Calculated properties

At the HSE06 ΔSCF on r²SCAN geometries level, a Zn atom (neighbours O at 1.87, 1.93, 1.97 and 2.10 Å; nearest metal Zn at 2.85 Å; 2.47 Å from the defect) at an O vacancy (charge +2; the missing O was bonded to 2 Ga and 2 Zn; nearest metals Ga at 2.2 Å, Zn at 2.4 Å, Zn at 2.5 Å, Ga at 2.6 Å and Ga at 3.2 Å) in amorphous ternary oxide containing gallium and zinc in a mole ratio of 1 to 1 (remark: not checked against measurements; a learned potential made the glass; without the cell's charged background, about 0.2 eV higher per unit of positive charge) shows a Zn 2p core-level binding energy shift relative to the Zn average in the defect-free film of 0.00 eV.